Calculated properties

- TaNO (space group I4<sub>1</sub>md, No. 109), -3% biaxial strain in the (001) plane: optB88-vdW energy relative to the unstrained cell 26.36 meV/atom, mean in-plane stress, positive in tension -9.867 GPa
- L10 VPt, +2% uniaxial strain along [001]: MEAM (force field) energy relative to the unstrained cell 7.353 meV/atom, uniaxial stress, positive in tension 7.047 GPa
- lithium indium telluride LiInTe<sub>2</sub> (space group P-3m1, No. 164), +1.5% uniaxial strain along [11-20], other dimensions held: GGA-PBEsol energy relative to the unstrained cell 1.221 meV/atom, uniaxial stress, positive in tension 0.975 GPa
- NaLa2TaO6 (space group P21/c), -2.4% biaxial strain in the (010) plane: rev-vdW-DF2 energy relative to the unstrained cell 9.779 meV/atom, mean in-plane stress, positive in tension -4.766 GPa